Y₂Zr₃Si₃ (space group Cmcm) | r²SCAN | magnetic moment per atom 0.00 μB/atom
Mg2ZnO3 (space group Immm) | G₀W₀@r2SCAN | minimum direct G0W0 band gap (r2SCAN starting point) 6.34 eV | ΔEg (direct minus fundamental, G0W0 from r²SCAN) 0.72 eV
GaN: GaN with 1 C, 1 O and 1 H added, and 2 Ga and 1 N removed, structure 360b00 | r²SCAN | ΔE vs. initial structure -15.81 eV
CeNiSi (space group P63/mmc) | r²SCAN | formation energy from the elements -0.74 eV atom⁻¹